Simulation summary

Q: What does HSE06@PBE give for WSTe in R3m?
A: The calculated band gap is 0.87 eV.

Task: estimate the GGA-PBEsol result for W₂MoSi₆ in C222, no. 21 (remark: without LO-TO splitting).
Answer: highest-frequency Γ mode without LO–TO splitting 421 cm-1